Zn5IrNi14N4 (P4/m) was studied in r2SCAN (remark: the magnetic order is undecided), where its largest atomic moment equals 0.60 μB, its magnetisation equals 0.15 T, its size of the spin polarisation at Fermi level equals 4 % and its lead of parallel spins over the best other order equals 1 meV per magnetic atom.
Within r2SCAN, Al2Fe6TiZr2Hf (P3m1) is found to have a bulk modulus of 135 GPa.
Within r2SCAN+rVV10, SnAg2Se2S (Cmc21) is found to have a bulk modulus of 48 GPa.
Within r2SCAN+rVV10, La2SbN (P4/nmm) is found to have a formation energy of -1.61 eV/atom.